First-principles data

According to HSE06, La2GeS5 in No. 14 has a theoretical least direct gap of 3.18 eV and a theoretical band gap with spin-orbit coupling of 3.01 eV. According to r²SCAN+rVV10 shifted to the HSE06 gap, C28H32B2N8O2S4U in No. 2 has a theoretical onset above band gap of 0.40 eV, an onset of direct absorption at 10 per μm of 3.51 eV, a direct absorption at 589 nm of 0.00 per μm and an efficiency of an ideal solar cell 0.5 μm thick by direct absorption of 3.1 %. At the r²SCAN level, Ba4Ni3C5 in No. 12 shows a colour CIELAB (L*) of 65, a colour CIELAB (a*) of 0.00, a colour CIELAB (b*) of 3 and a colour CIELAB (C*) of 3. According to r²SCAN, Ag6SbAsS6 in R3 has an electron mass (in the ab plane) of 0.46 m_e and an electron mass (along c) of 0.45 m_e. According to r²SCAN, CuAs2 in No. 14 has an elastic constant (C44) of 55.4 GPa, an elastic constant (C55) of 53.8 GPa, an elastic constant (C66) of 42.5 GPa, an elastic constant (C15) of 4.4 GPa, an elastic constant (C25) of -5.4 GPa and an elastic constant (C35) of -11.7 GPa. At the r²SCAN level, YFe8Al4 in I4/mmm shows a unscreened plasma energy of free electrons of 3.49 eV, a least unscreened plasma energy over polarisations of 3.14 eV, a lowest plasmon of 16.60 eV, a plasmonic quality −ε1/ε2 at 633 nm of 0.51, a sunlight absorbed by an opaque piece of 35 % and a daylight through a 10 nm film of 26 %. At the r²SCAN level, Sc4Zr3TaN8 in R-3m shows a wavelength (dip in reflectance) of 470 nm and a reflectance (dip in reflectance) of 5 %. At the r²SCAN level, NaBa2ReN4 in No. 11 shows a quadrupole coupling size (Re) of 236 MHz and a highest NQR line (Re) of 69.2 MHz.